{"formula": "lead(II) tellurite", "sg": "P2_1/c", "xc": "mTASK", "effective mass of electrons [m0]": 0.80}
{"formula": "chalcopyrite zinc germanium diphosphide", "sg": "I-42d", "case": "-1% isotropic strain within the (110) plane", "xc": "GGA-PBEsol", "effective mass of electrons [m0]": 0.36}
{"formula": "C2H4N2S2", "sg": "P2_1/c", "case": "1 GPa", "xc": "HSE06+D3(BJ)", "effective mass of electrons [m0]": 1.33}
{"formula": "XeC2O4F2", "sg": "C2/m", "case": "-4.5% biaxial strain in the (100) plane", "xc": "r²SCAN+D3(BJ)", "effective mass of electrons [m0]": 2.27}
{"formula": "Cd2Zn3SSe4", "sg": "R3m", "xc": "r²SCAN", "effective mass of electrons [m0]": 0.12}
{"formula": "Ge2H8N2", "sg": "P2_1/c", "xc": "rVV10", "effective mass of electrons [m0]": 0.66}
{"formula": "Bi2Ge2O7", "sg": "C2/m", "xc": "r²SCAN", "effective mass of electrons [m0]": 0.50}
{"formula": "copper aluminium disulphide", "sg": "P4_2/m", "case": "in the CuAlSe2 lattice", "experimental value": "unstrained CuAlS2 (I-42d): electron mass 0.12 m_e (single crystal, exciton reflectivity analysis)", "xc": "PBEsol+D3", "effective mass of electrons [m0]": 1.00}
{"formula": "Ga7AlS8", "sg": "P3m1", "xc": "rSCAN", "effective mass of electrons [m0]": 0.67}
{"formula": "discandium trisulfide", "sg": "Fddd", "case": "(001) plane strained biaxially by +2.4%, remaining dimensions unchanged", "xc": "r²SCAN+D3(BJ)", "remark": "doubtful", "effective mass of electrons [m0]": 0.52}
{"formula": "C2H2Cl4", "sg": "P2_1/c", "xc": "EV93", "remark": "doubtful", "effective mass of electrons [m0]": 4.57}
{"formula": "C10H10Cl2HgN6O2", "sg": "P-1", "xc": "DFT-LDA", "remark": "doubtful", "effective mass of electrons [m0]": 5.21}